At the DFT-PBEsol level, SbVO4 (Cmmm) (on the lattice of SbNbO4) shows a magnetic moment of 0.20 μ_B/atom.
According to DFT-PBE, BaFe12B6 (R-3m) has a magnetic moment of 1.08 μ_B/atom.
According to WC, spinel cadmium chromium selenide (uniaxial strain ∥ [111]: +1%) has a magnetic moment of 0.86 μ_B/atom. When unstrained CdCr2Se4 (spinel, Fd-3m) is measured, the saturation moment per atom is 0.803 μB.
At the DFT-PBEsol level, MnN<sub>2</sub>O<sub>6</sub> (Pa-3) (uniaxial strain ∥ [111]: +2%) shows a magnetic moment of 0.56 μ_B/atom.
According to DFT-r2SCAN, RuPbSr<sub>2</sub>O<sub>6</sub> (P4/mmm) has a magnetic moment of 0.25 μ_B/atom.
At the r2SCAN+rVV10 level, Fe2Pt (R32) shows a magnetic moment of 2.01 μ_B/atom.
According to DFT-r2SCAN, Zn<sub>3</sub>CoK<sub>4</sub>F<sub>12</sub> (Cmmm) has a magnetic moment of 0.15 μ_B/atom.
At the revPBE level, CrMnBa<sub>2</sub>O<sub>6</sub> (P4/mmm) shows a magnetic moment of 0.50 μ_B/atom.